CdZnTe2 (space group P3m1, #156), biaxial ε∥ = -1.6%, (0001) plane | GGA-PBE | computed smallest valence-to-conduction band gap at the same k-point: 0.619 eV
SnSiO4 (space group Cmmm, #65) | GW (G0W0 from LDA) | computed smallest valence-to-conduction band gap at the same k-point: 3.841 eV
SnGeSi2O8 (space group Pm) | PBE+D3 | computed smallest valence-to-conduction band gap at the same k-point: 2.365 eV
TiSiC2 (space group R3m, #160), biaxial ε∥ = +0.75%, (0001) plane | GGA-PBEsol | computed smallest valence-to-conduction band gap at the same k-point: 1.378 eV